According to HSE06 hybrid DFT, strontium manganese fluoride (SrMnF5) (C2/c, #15) (remark: not the ground state; doubtful) has a calculated largest gap near E_F of 3.318 eV.
According to vdW-DF3-opt1, the (001) surface of RhSb (Pnma) (12.6 Å film) has a density of states within about 0.2 eV of the Fermi energy of 0.445 states/eV per atom.
According to r2SCAN+D3(BJ)-ATM, an Y-for-Nb substitution in niobium subcarbide (P-3m1, #164) (site fraction 1/18) has a density of states within about 0.4 eV of the Fermi energy of 0.485 states/eV per atom.
At the HISS level, the (100) face of CoPt4Ni4 intermetallic (I4/mmm, #139) (7.9 Å thin film) shows a calculated E_g of 0.00 eV.
According to HSE06 hybrid DFT, a neutral Al vacancy (site 1 of 2) in indium gallium aluminum arsenide (InGa3Al2As6) (Pm, #6) (48-atom host supercell) has a calculated largest gap near E_F of 1.087 eV and a calculated E_LUMO − E_HOMO of 0.000 eV.
At the DFT (PBEsol) level, vanadium ruthenium silicide (VRu3Si2) (P4/mmm, #123) shows a unit-cell edge length a of 2.900 angstrom, a length of lattice vector c of 8.959 angstrom, a ρ of 9.045 g cm⁻³, an average nearest-neighbor distance ⟨d_NN⟩ of 2.510 angstrom and a minimum distance between any two atoms of 2.483 angstrom.
At the DFT (PBEsol) level, FrNa2S4Sb (I-42m, #121) shows a formation energy per atom of -0.82 eV per atom.
At the HISS level, an Al-for-Ge substitution in BiGaGe2 (I-42d, #122) (site fraction 1/16) shows a density of states within about 0.4 eV of the Fermi energy of 0.114 states/eV per atom.
At the ωB97X level, a neutral Te-on-Zn antisite (site 6 of 6) in magnesium zinc telluride (MgZn6Te7) (R3m, #160) (42-atom host supercell) shows a calculated largest gap near E_F of 5.463 eV and a calculated E_LUMO − E_HOMO of 5.463 eV.
At the SevenNet-l3i5 (machine-learned potential) level, a Se-for-As substitution (site 2 of 3) in Al2As5Ga4P (R3, #146) (site fraction 1/20) shows a substitutional energy of -0.49 eV.
At the DFT (PBEsol) level, scheelite-type thulium vanadate shows a unit-cell edge length a of 4.985 angstrom, a length of lattice vector c of 10.98 angstrom, a ρ of 6.911 g cm⁻³, an average nearest-neighbor distance ⟨d_NN⟩ of 1.824 angstrom and a minimum distance between any two atoms of 1.725 angstrom.
According to HSE06 hybrid DFT, yttrium silicide (Y3Si) (Pnma, #62) (remark: doubtful: it includes the strain energy of another functional's geometry) has a formation energy per atom of -0.51 eV per atom.
According to r2SCAN+D3(BJ), C4NZr5 (C2/m, #12) has a density of states within about 0.4 eV of the Fermi energy of 0.160 states/eV per atom.
At the MACE-MPA-0 (machine-learned potential) level, BrIK (C2/m, #12) shows a mean atomic volume of 48.4 A^3/atom.
At the r2SCAN meta-GGA level, Sr5Ta4O15 (P-3m1) shows a formation energy per atom of -3.34 eV per atom.
At the MACE-MPA-0 (machine-learned potential) level, a S-for-O substitution (site 5 of 7) in lanthanum titanium oxide (LaTi3O7) (P21/m, #11) (site fraction 1/28) shows a substitutional energy of 4.15 eV.